According to r2SCAN, Ag2FeSn3Se8 (space group R-3m) has a volume of 25.2 Å³ per atom.